DFT results

a-InGaZnO4 model prepared by cooling at 270 K/ps, In atom (with a share of the trapped electrons; neighbours O at 2.09, 2.10 and 2.15 Å; nearest metal In at 2.68 Å; 1.49 Å from the defect) at an O vacancy (charge 0; the missing O was bonded to 3 In and 1 Ga; nearest metals In at 1.5 Å, In at 2.1 Å, In at 2.4 Å, Ga at 2.8 Å and In at 3.7 Å) by HSE06 ΔSCF on r²SCAN geometries (remark: not checked against measurements; a learned potential made the glass) => In 3d chemical shift in binding energy, referenced to the average of all In sites in the defect-free film 0.26 eV